Formula  Space group  System  Functional  Remark  Result  measured
Bi3 Ga4 Sb1  I4mm, No. 107  on the lattice of In4Bi3Sb  r²SCAN  doubtful: it relaxed to a cell whose proportions differ from the given one's by over 8%  DOS within ~0.2 eV of EF 0.387 states/eV per atom; elastic constant C11 11.42 GPa; elastic constant C12 13.45 GPa; elastic constant C13 2.62 GPa; elastic constant C33 4.11 GPa; elastic constant C44 -14.17 GPa  -
β-PbO2  P42/mnm  -  SevenNet-0 (machine-learned potential)  -  E_form -0.86 eV per atom  formation enthalpy = -274 kJ/mol (298 K)
Cd1 Cu2 Pb1 S3 Se1  P1, No. 1  -  LDA  doubtful: it includes the strain energy of another functional's geometry  E_form -0.36 eV per atom  -
Co2 Pt5 Sn1  I4/mmm, No. 139  on the lattice of Ni5Co2Sn  HSE  -  DOS within ~0.2 eV of EF 0.254 states/eV per atom; spin polarisation near the Fermi level 3.21 %; largest single-site spin moment (m_max) 2.084 μB  -
Ge2 N8 Si1 Sn3  R3m, No. 160  -  r²SCAN  -  effective mass of electrons 0.22 m_0  -
O4 Rb3 Re1  Imm2, No. 44  -  MACE-MPA-0+D3(BJ) (machine-learned potential)  doubtful: it relaxed to a cell whose proportions differ from the given one's by over 8%  volume per atom 22.2 Å³/atom  -
Ag4 Ca1 P2  Cmmm, No. 65  -  PET-MAD-S 1.6 (machine-learned potential)  -  Voigt–Reuss–Hill shear modulus 23.87 GPa; Young's modulus E in the Hill approximation 64.89 GPa; νH 0.359; polycrystalline longitudinal sound velocity 3.984 km/s; isotropic aggregate VS 1.868 km/s; Debye temperature from elastic wave velocities 236.7 K  -
Co6 Cu2 Fe1 Ni1  Amm2, No. 38  -  r²SCAN  -  DOS within ~0.2 eV of EF 0.743 states/eV per atom; spin polarisation near the Fermi level -62.00 %; largest single-site spin moment (m_max) 2.947 μB  -
C1 Co2  Pnnm, No. 58  -2.25% uniaxial strain along [100]  r2SCAN-L  doubtful: the average over energy may be far from the value at the Fermi level itself, and can even change the other way  DOS within ~0.2 eV of EF 0.894 states/eV per atom  -
Be3 Cd5 S7 Te1  Cm, No. 8  -2% uniaxial strain along [010]  r²SCAN  -  volume per atom 21.5 Å³/atom  -
C1 Te2  Cmce, No. 64  -  r2SCAN+D3(BJ)  -  strong-absorption edge at α = 10 × 10⁴ cm⁻¹ 1.368 eV; optical reflectivity at a wavelength of 589 nm 41.25 %; n(589 nm) 3.126; k (589 nm) 2.064; n(193 nm) 2.099; k (193 nm) 0.769  -
K2 Se2 Zn1  Ibam, No. 72  -  GGA-PBEsol  -  Debye temperature from elastic wave velocities 191.5 K  -
Nb1 Pb6 V2  C222, No. 21  -  SOGGA  -  DOS within ~0.2 eV of EF 0.806 states/eV per atom; spin polarisation near the Fermi level 8.80 %; largest single-site spin moment (m_max) 2.176 μB  -
C7H8N4S  P21  -  rVV10  doubtful: the cell isn't fully relaxed  calculated minimum direct band gap 2.583 eV  -
Mg4ZnCdO6  C2  -1% uniaxial strain along [010]  GGA-PBEsol  -  hole effective mass (harmonic mean over directions) 0.917 m_0; E(ε) − E(0) 0.867 meV per atom; uniaxial tensile stress (negative in compression) -2.470 GPa  -
V1 Zr8  I4/mmm, No. 139  -  v2-sregTM  -  DOS within ~0.2 eV of EF 1.617 states/eV per atom  -
Ge2SSe  R3m  -  LDA  -  DOS within ~0.2 eV of EF 0.063 states/eV per atom; Voigt–Reuss–Hill shear modulus 19.81 GPa; Young's modulus E in the Hill approximation 51.90 GPa; elastic constant C11 82.87 GPa; elastic constant C12 35.64 GPa; elastic constant C13 31.15 GPa  -
O5 Pb1 Rh1 Sr2  Immm, No. 71  -  LDA  -  volume per atom 14.1 Å³/atom  -
C7H3F2As  P21/m  -  r2SCAN+D3(BJ)  doubtful  hole effective mass (harmonic mean over directions) 2.825 m_0  -
Hf2 Se4 Ta1 Te2  C2/m, No. 12  -  MS0  doubtful: it includes the strain energy of another functional's geometry  E_form -0.94 eV per atom  -
Sc2O  P63mc  -  MS-B86bl  -  volume per atom 16.0 Å³/atom  -
Cl4 Rb2 Sn1  C2/m, No. 12  -  BEEF-vdW  -  calculated E_gap 2.83 eV  -
Be2 Cd3 Se4 Te1  R3m, No. 160  +3% uniaxial strain along [0001]  GGA-PBEsol  -  E(ε) − E(0) 5.949 meV per atom; uniaxial tensile stress (negative in compression) 2.655 GPa  -
C17H10FN3O2  P-1, No. 2  at 1.5 GPa  GW (G₀W₀@r2SCAN)  -  calculated minimum direct band gap 3.956 eV  -
Hg2GeSiP4  I-4  -  r²SCAN  -  E_form -0.06 eV per atom  -
Nb5 P6 Ta1  Amm2, No. 38  -  r²SCAN  -  a-axis length 6.642 angstrom; lattice parameter b 3.328 angstrom; lattice parameter c 17.32 angstrom; mass density 7.213 g/cm3; ⟨dNN⟩ 2.539 angstrom; shortest Nb–neighbor distance in the first coordination shell 2.540 angstrom  -
Ba1 Bi2 O4  R-3m, No. 166  -  MACE-MPA-0+D3(BJ) (machine-learned potential)  -  Voigt–Reuss–Hill shear modulus 13.30 GPa; Young's modulus E in the Hill approximation 37.05 GPa; elastic constant C11 96.99 GPa; elastic constant C12 75.22 GPa; elastic constant C13 28.60 GPa; elastic constant C33 80.20 GPa  -
Co1 Fe1 Ni10 Pd4  C2/m, No. 12  +1% uniaxial strain along [010], other dimensions held  PET-OMat-S (machine-learned potential)  -  E(ε) − E(0) 1.050 meV per atom; uniaxial tensile stress (negative in compression) 2.723 GPa  -
R-Nb2O5  C2/m  +2.4% uniaxial strain along [001], other dimensions held  vdW-DF3-opt1  -  effective mass of electrons 0.72 m_0  Nb2O5 (α): electron mass = 4 m_e (oxygen-deficient, n-type, Seebeck effect)
Ag7 Co1  Fm-3m, No. 225  -  GGA-PBEsol  not the ground state  calculated E_gap 0.00 eV  -
C4H6  C2/m  -  r²SCAN  doubtful: it includes the strain energy of another functional's geometry  E_form 0.01 eV per atom  -
C1 S2  P42/mnm, No. 136  at 1.5 GPa  HSE06+D3  -  calculated E_gap 3.51 eV  -